DFT results

We ran r²SCAN on a (001)-oriented surface of Au4CeSi2 [Cmmm] (Au2Si2 termination above CeAu2) and found that its electron work function is 5.0 eV.
We ran r²SCAN on a Mg-vacancy complex (VC–MgC) in C [Fd-3m] (remark: Mg_C–v_C(-3) may not be converged; Mg_C–v_C(-4) may not be converged) and found that its E(3-/4-) - E_VBM is 4.62 eV.
We ran HSE on a (001)-oriented surface of CrMnF4 [P21/c] (F termination above F and MnCr, from the bulk band edges) and found that its ionization energy is 5.8 eV.
When K on the Cs site (KCs) in CsK2HoP2O8 [P-3m1] (Δμ at the growth limit of lowest defect ΔHf) is calculated with r²SCAN with HSE06 band edges, the ΔHf (EF = E_VBM + Eg/2) is 0.35 eV.
When substitutional Sc on the Hf site adjacent to substitutional La on the Hf site (ScHf–LaHf) in ferroelectric orthorhombic HfO2 is calculated with r²SCAN (remark: the host may rearrange around La_Hf–Sc_Hf(+2); the host may rearrange around La_Hf(+1); the host may rearrange around Sc_Hf(+1)), the binding energy of the complex (energy cost of separating the pair) for La_Hf[+] + Sc_Hf[+] ⇌ (La_Hf-Sc_Hf)[2+] is 0.53 eV.
When O vacancy in AlVO4 [C2/m] (site 4i at 0.14 0 0.01, in the growth that favours it most) is calculated with r²SCAN with HSE06 band edges (remark: further charges may be stable), the ΔHf (EF = E_VBM + Eg/2) is 0.04 eV.
When the random-alloy phase of Al0.125Sc1.875Te3 [Fddd] is calculated with HSE, the energy gap to the conduction band edge at the zone-boundary point k = (0, 1, 0) is 0.69 eV and the conduction band edge near k = (0.79, 0, 0) relative to the VBM is 0.92 eV.
When interstitial S (S_i) in BeHgS2 [I-42d] is calculated with r²SCAN with HSE06 band edges, the E(2+/+) - E_VBM is 0.49 eV, the E_CBM - E(2+/+) is 2.01 eV, the E(+/0) - E_VBM is 0.94 eV and the E_CBM - E(+/0) is 1.55 eV.
When the (100) surface of CoSi2 [Cmce] (ending in half a plane of Si over Co) is calculated with r²SCAN, the outward displacement of the outermost Si atoms relative to the slab centre is -0.19 Å.
When substitutional Li on the Zn site (LiZn) in Al10ZnO16 [R3m] is calculated with DD-RSH-CAM (remark: further charges may be stable), the E(+/0) - E_VBM is 1.75 eV, the E_CBM - E(+/0) is 6.75 eV, the E(0/-) - E_VBM is 2.21 eV and the E_CBM - E(0/-) is 6.29 eV.
When a (01-2)-oriented surface of VZnO3 [P-1] (2 O termination above ZnV, 2 O and VO2) is calculated with r²SCAN, the outward displacement of the outermost O atoms relative to the slab centre is 0.18 Å.
We ran HSE on the (100) surface of C6H6Cl2FeN2S2 [C2/c] (ending in H over C, from the bulk band edges) and found that its ionization energy is 4.2 eV.
We ran HSE on a (100)-oriented surface of AgYBaO3 [P21/m] (Ba termination above O, from the bulk band edges) and found that its ionization energy is 2.4 eV.
We ran r²SCAN with HSE06 band edges on substitutional Si on the As site (SiAs) in CuAg2AsO4 [P1] (Δμ at the growth limit of lowest defect ΔHf) (remark: further charges may be stable) and found that its formation energy (charge -1, Fermi level at VBM) is 2.06 eV.
When a (100)-oriented surface of Sn2Zn2Sr [P21/m] (Zn termination above SrZnSn) is calculated with r²SCAN, the average surface stress (fxx + fyy)/2 (positive in tension) is 1.0 N/m.
When substitutional F on the O site adjacent to substitutional F on the O site (FO–FO) in theta-Al2O3 is calculated with r²SCAN, the E(2+/0) - E_VBM is 4.50 eV, the E(0/-) - E_VBM is 5.29 eV and the E(-/2-) - E_VBM is 5.72 eV.
When the O vacancy (VO) in C13H20N2O [P-1] (chemical potential limit: equilibrium with host decomposition phases) is calculated with r²SCAN+rVV10 with HSE06 band edges (remark: further charges may be stable), the formation energy (charge 0, Fermi level at VBM) is 1.77 eV, the formation energy (charge -1, Fermi level at VBM) is 4.94 eV and the formation energy (charge -2, Fermi level at VBM) is 10.95 eV.
We ran r²SCAN with HSE06 band edges on substitutional Sn on the Ga site (SnGa) in Ga4SiO8 [C2/m] (4i, frac. coords. 0.24 0 0.64, growth conditions minimizing the defect's E_form) (remark: further charges may be stable) and found that its formation energy (charge +1, Fermi level at VBM) is -2.38 eV and its formation energy (charge -1, Fermi level at VBM) is 7.01 eV.
We ran r²SCAN with HSE06 band edges on substitutional N on the Sb site (N_Sb) in half-Heusler RuVSb [F-43m] and found that its E(4+/3+) - E_VBM is 0.08 eV and its E_CBM - E(4+/3+) is 1.08 eV.
We ran r²SCAN+rVV10 on the neutral Cu vacancy (VCu) in Al2Cu2Te3Se [C2] (Cu-rich) and found that its E_f (unrelaxed) is 0.36 eV.
When the Zn vacancy (VZn) in ZnLaPO [P4/nmm] (Δμ at the growth limit of lowest defect ΔHf) is calculated with r²SCAN with HSE06 band edges (remark: further charges may be stable), the formation energy (charge +2, Fermi level at VBM) is 1.50 eV, the formation energy (charge 0, Fermi level at VBM) is 1.63 eV and the formation energy (charge -2, Fermi level at VBM) is 2.13 eV.
We ran r²SCAN+rVV10 with HSE06 band edges on interstitial N (N_i) in La4N2Se3 [C2/c] (Δμ at the growth limit of lowest defect ΔHf) (remark: further charges may be stable) and found that its formation energy (charge -3, Fermi level at VBM) is 8.03 eV.
When the random-alloy phase of Ga0.067B0.933P [P63mc] is calculated with HSE, the M-point conduction band edge relative to the VBM is 1.85 eV.
We ran HSE on the Cu vacancy (VCu) in SnCdCuAgSe4 [I-4] and found that its E(0/-) - E_VBM is 0.03 eV and its E_CBM - E(0/-) is 0.58 eV.